crystal	space group	case	functional	remark	result
TiAgAl3	R3m	neutral interstitial aluminum (Al_i), 35-site supercell	PBEsol	-	near-Fermi-level density of states (DOS, window half-width ≈ 0.4 eV) 0.474 states/eV per atom
BaCa2LaCu	P4/mmm	neutral interstitial lanthanum (La_i), 30-site supercell	PBEsol	-	near-Fermi-level density of states (DOS, window half-width ≈ 0.4 eV) 1.278 states/eV per atom
Fe2CoSn	F-43m	neutral cobalt antisite on the tin site (CoSn), 32-site supercell	PBEsol+DMFT	-	largest screened d-shell local moment in the paramagnetic phase 2.527 μB; largest unscreened (instantaneous) d-shell local moment 2.732 μB
scheelite-type hafnium germanate	-	ruthenium-for-hafnium substitution (RuHf), doped with 12.5% ruthenium	HSE06	-	calculated largest gap near EF 2.393 eV; calculated energy gap between occupied and unoccupied states 2.393 eV; net spin magnetization integrated over the cell 2 μB
MnNiSe2O8	P-3m1	neutral selenium vacancy (VSe), 36-site supercell	r2SCAN+rVV10	not the ground state; doubtful	net spin magnetization integrated over the cell 15 μB
strontium gallate	Ama2	nitrogen-for-oxygen substitution (NO) (site 1 of 3), 1-in-24 replacement	r2SCAN	-	lattice parameter a 8.600 angstrom; lattice parameter b 8.997 angstrom; unit-cell parameter c 5.338 angstrom; average of the 2 shortest interatomic distances from the doping site 1.883 angstrom; per-atom volume change ΔV/V0 0.673 %
AlGaBi2S4	C2/m	-	HSE06	doubtful: it includes the strain energy of another functional's geometry	heat of formation -0.63 eV per atom
HgPF6Br	P1	sheet, 2 layers	r2SCAN+D3(BJ)	-	cleavage energy Ecl 0.56 J/m2